Crystal; Symmetry; Theory; Formation energy [eV/atom]
Cs3 Hg1 I5; Pbca; r2SCAN+rVV10; -1.33